monoclinic ZrO2 (P21/c), Ga on Zr's site next to La on Zr's site, charge -1, spin 1/2, about C1 symmetry, nucleus: O with 3 Zr at 2.06 to 2.14 Å, 2.71 Å from the atom with the most spin by PBEsol on HSE06 geometries (remark: this charge is never the stable one) → isotropic hyperfine interaction with the oxygen-17 nucleus -3.81 MHz, axial component of the ¹⁷O hyperfine tensor, (A∥ − A_iso)/2 -4.71 MHz, oxygen-17 quadrupole coupling constant (QCC) -0.35 MHz, net spin within the atom's Voronoi cell 0.029 electrons
alpha-quartz SiO2 (P3221), Mg on Si's site next to S on O's site, charge -1, spin 1/2, about C1 symmetry, nucleus: O with 1 Si at 1.57 Å and 1 Mg at 1.89 Å, 2.67 Å from the atom with the most spin by r2SCAN on HSE06 geometries (remark: in a test radical the isotropic part was over 25% off the all-electron value) → isotropic hyperfine interaction with the oxygen-17 nucleus -57.0 MHz, axial component of the ¹⁷O hyperfine tensor, (A∥ − A_iso)/2 -23.1 MHz
hafnium dioxide (HfO2) (No. 29), lanthanum on the hafnium site, charge +2, spin 3/2, about C1 symmetry, nucleus: O with 2 Hf at 2.01 to 2.12 Å, 1 O at 2.29 Å and 1 La at 2.48 Å, 2.29 Å from the atom with the most spin by hybrid DFT (HSE06) (remark: a lower, rearranged state exists; the ground state is unsure; the defect's images may have set the spin's place; the electron may be partly the host's own) → isotropic hyperfine interaction with the oxygen-17 nucleus -15.2 MHz, axial component of the ¹⁷O hyperfine tensor, (A∥ − A_iso)/2 -19.2 MHz, oxygen-17 quadrupole coupling constant (QCC) -5.74 MHz, EFG asymmetry parameter η 0.55, net spin within the atom's Voronoi cell 0.355 electrons, local s-channel spin population (PAW-sphere projection) 0.008 electrons
theta-aluminium oxide, magnesium on the aluminum site complexed with magnesium on the aluminum site, charge 0, spin 1, on the Al site with 6 O at a mean 1.93 Å and the Al site with 6 O at a mean 1.93 Å, about Ci symmetry, nucleus: O with 2 Al at 1.71 to 1.73 Å and 1 Mg at 1.96 Å, 2.85 Å from the atom with the most spin, mean of 2 alike by hybrid DFT (HSE06) → isotropic hyperfine interaction with the oxygen-17 nucleus -2.08 MHz, axial component of the ¹⁷O hyperfine tensor, (A∥ − A_iso)/2 -2.32 MHz, oxygen-17 quadrupole coupling constant (QCC) 2.99 MHz, EFG asymmetry parameter η 0.33, net spin within the atom's Voronoi cell 0.026 electrons, local s-channel spin population (PAW-sphere projection) 0.001 electrons
magnesia (MgO) (No. 225), nitrogen on the oxygen site complexed with nitrogen on the oxygen site, charge +2, spin 1, about D2h symmetry, nucleus: O with 6 Mg at 2.06 to 2.17 Å, 3.41 Å from the atom with the most spin, mean of 8 alike by hybrid DFT (HSE06) → isotropic hyperfine interaction with the oxygen-17 nucleus -0.36 MHz, axial component of the ¹⁷O hyperfine tensor, (A∥ − A_iso)/2 -0.41 MHz, oxygen-17 quadrupole coupling constant (QCC) -0.81 MHz, EFG asymmetry parameter η 0.65, net spin within the atom's Voronoi cell 0.003 electrons, local p-channel spin population (PAW-sphere projection) 0.003 electrons
ordered Hf0.5Zr0.5O2 (No. 7), oxygen monovacancy complexed with strontium on the hafnium site, polar orthorhombic phase, Hf and Zr in alternate (001) planes, charge -1, spin 1/2, on the O site with 2 Hf and 1 Zr at a mean 2.11 Å, about C1 symmetry, nucleus: O with 2 Hf at 2.09 to 2.33 Å and 2 Zr at 2.16 to 2.24 Å, 2.24 Å from the atom with the most spin by DD-PBE0 on HSE06 geometries → isotropic hyperfine interaction with the oxygen-17 nucleus -14.9 MHz, axial component of the ¹⁷O hyperfine tensor, (A∥ − A_iso)/2 -4.89 MHz, net spin within the atom's Voronoi cell 0.079 electrons
cubic yttrium(III) oxide, iron on the yttrium site, charge -2, spin 3/2, on the Y site with 6 O at a mean 2.28 Å, about C1 symmetry, nucleus: O with 1 Fe at 2.14 Å and 3 Y at 2.22 to 2.28 Å, 2.14 Å from the atom with the most spin by PBEsol on HSE06 geometries → isotropic hyperfine interaction with the oxygen-17 nucleus -7.08 MHz, axial component of the ¹⁷O hyperfine tensor, (A∥ − A_iso)/2 1.40 MHz, oxygen-17 quadrupole coupling constant (QCC) -2.01 MHz, net spin within the atom's Voronoi cell 0.043 electrons
β-Ga2O3 (C2/m), Re on Ga's site, charge +3, spin 1/2, on the Ga site with 6 O at a mean 2.00 Å, about Cs symmetry, nucleus: O with 1 Re at 1.89 Å and 2 Ga at 1.96 Å, 1.89 Å from the atom with the most spin by r2SCAN on HSE06 geometries (remark: in a test radical the isotropic part was over 25% off the all-electron value) → isotropic hyperfine interaction with the oxygen-17 nucleus 1.87 MHz, axial component of the ¹⁷O hyperfine tensor, (A∥ − A_iso)/2 2.38 MHz
rutile germanium oxide (No. 136), ruthenium on the germanium site, charge 0, spin 1, about D2h symmetry, nucleus: O with 2 Ge at 1.86 to 1.90 Å and 1 Ru at 1.95 Å, 1.95 Å from the atom with the most spin, mean of 4 alike by DD-PBE0 on HSE06 geometries → isotropic hyperfine interaction with the oxygen-17 nucleus -3.21 MHz, axial component of the ¹⁷O hyperfine tensor, (A∥ − A_iso)/2 -7.19 MHz, oxygen-17 quadrupole coupling constant (QCC) 6.53 MHz, net spin within the atom's Voronoi cell 0.075 electrons
HfSiO4 (I41/amd), Si on Hf's site next to Ti on Hf's site, charge +1, spin 1/2, about C1 symmetry, nucleus: O with 1 Si at 1.56 Å and 1 Hf at 2.01 Å, 2.63 Å from the atom with the most spin by DD-PBE0 on HSE06 geometries → isotropic hyperfine interaction with the oxygen-17 nucleus -4.59 MHz, axial component of the ¹⁷O hyperfine tensor, (A∥ − A_iso)/2 -7.37 MHz, oxygen-17 quadrupole coupling constant (QCC) -3.59 MHz, net spin within the atom's Voronoi cell 0.040 electrons